Within DFT-PBEsol, HfOSe (P4/nmm) (remark: without LO-TO splitting) is found to have a highest zone-center phonon of 551 cm-1.
GeLa2Rh3 (No. 166) was studied in DFT (r2SCAN) (remark: without LO-TO splitting), where its highest zone-center phonon equals 244 cm-1.